First-principles data

Formula & Symmetry & Method & Result \\
\hline
CoAuTl3 & P3m1 & LDA & crystallographic density D$_x$ 14.04 g/cm³; mean nearest-neighbour distance 2.736 angstrom; unit-cell edge length a 4.626 angstrom; unit cell dimension c 5.546 angstrom; mean first-shell distance ⟨R⟩ for the Tl site 2.961 angstrom \\
Sr$_2$PbZrO$_6$ & P4/mmm, No. 123 & PBEsol & crystallographic density D$_x$ 6.489 g/cm³; mean nearest-neighbour distance 2.246 angstrom; unit-cell edge length a 4.185 angstrom; unit cell dimension c 8.322 angstrom; mean bond length between the Zr site and its 6 nearest neighbours 2.075 angstrom \\